Calculations on Ta4ON [I-4m2] (on the lattice of Ta4CN) with PBEsol yield a resistivity from phonons at 300 K (in the basal plane) of 27.90 μΩ cm, a resistivity from phonons at 300 K (along c) of 36.82 μΩ cm, an electron-phonon coupling constant λ of 0.618 and an electrons' mean free path at 300 K of 4.833 nm.

Calculations on C₂Ta₂WZr [P3m1] (on the lattice of Ta2NbWC2) with r2SCAN (remark: doubtful) yield a resistivity from phonons at 300 K (in the basal plane) of 30.22 μΩ cm, a resistivity from phonons at 300 K (along c) of 57.97 μΩ cm, an electron-phonon coupling constant λ of 0.124 and an electrons' mean free path at 300 K of 16.73 nm.

With r2SCAN, we obtain for Al₈BaY₃ [P3m1] a resistivity from phonons at 300 K (in the basal plane) of 54.34 μΩ cm, a resistivity from phonons at 300 K (along c) of 40.71 μΩ cm, an electron-phonon coupling constant λ of 0.495 and an electrons' mean free path at 300 K of 4.474 nm.

Calculations on C₂Nb₂TaW [P3m1] with r2SCAN yield a resistivity from phonons at 300 K (in the basal plane) of 21.10 μΩ cm, a resistivity from phonons at 300 K (along c) of 18.07 μΩ cm, an electron-phonon coupling constant λ of 0.370 and an electrons' mean free path at 300 K of 8.454 nm.

Calculations on Ga₃SiSr [I4mm] (on the lattice of SrAl3Si) with PBEsol yield a resistivity from phonons at 300 K (in the basal plane) of 17.37 μΩ cm, a resistivity from phonons at 300 K (along c) of 63.48 μΩ cm, an electron-phonon coupling constant λ of 0.517 and an electrons' mean free path at 300 K of 7.927 nm.

With r2SCAN, we obtain for Ba₂CuSi [R3m] (on the lattice of Ba2PtSi) a resistivity from phonons at 300 K (in the basal plane) of 48.45 μΩ cm, a resistivity from phonons at 300 K (along c) of 104.2 μΩ cm, an electron-phonon coupling constant λ of 0.409 and an electrons' mean free path at 300 K of 6.946 nm.

Calculations on GeLaNi₂ [R3̄m] with r2SCAN yield a resistivity from phonons at 300 K (in the basal plane) of 14.11 μΩ cm, a resistivity from phonons at 300 K (along c) of 59.31 μΩ cm, an electron-phonon coupling constant λ of 0.374 and an electrons' mean free path at 300 K of 6.737 nm.

With PBEsol, we obtain for Au₃Si [I4/mcm] (on the lattice of Ir3Si) a resistivity from phonons at 300 K (in the basal plane) of 18.33 μΩ cm, a resistivity from phonons at 300 K (along c) of 13.32 μΩ cm, an electron-phonon coupling constant λ of 0.621 and an electrons' mean free path at 300 K of 6.006 nm.

Calculations on IrNi [P4/mmm] with r2SCAN yield a resistivity from phonons at 300 K (in the basal plane) of 7.522 μΩ cm, a resistivity from phonons at 300 K (along c) of 8.717 μΩ cm, an electron-phonon coupling constant λ of 0.373 and an electrons' mean free path at 300 K of 6.880 nm.

Calculations on NSY₂ [R3m] with r2SCAN yield a resistivity from phonons at 300 K (in the basal plane) of 43.53 μΩ cm, a resistivity from phonons at 300 K (along c) of 194.4 μΩ cm, an electron-phonon coupling constant λ of 0.557 and an electrons' mean free path at 300 K of 3.372 nm.

Calculations on As₂Ni₂Sr [P3̄m1] with PBEsol yield a resistivity from phonons at 300 K (in the basal plane) of 14.42 μΩ cm, a resistivity from phonons at 300 K (along c) of 28.69 μΩ cm, an electron-phonon coupling constant λ of 0.319 and an electrons' mean free path at 300 K of 7.918 nm.

With PBEsol, we obtain for AgCuMg₄ [I422] a resistivity from phonons at 300 K (in the basal plane) of 4.422 μΩ cm, a resistivity from phonons at 300 K (along c) of 5.552 μΩ cm, an electron-phonon coupling constant λ of 0.233 and an electrons' mean free path at 300 K of 23.51 nm.